Crystal, Space group, Method, Remark, Energy relative to the composition-weighted average of Sn₃GeTe₄ and Sn₃GeSe₄ in their P4/mmm forms [meV/atom]
orthorhombic Sn₆Ge₂Te₅Se₃, "Immm, no. 71", HSE, doubtful: it includes the strain energy of another functional's geometry, 4.404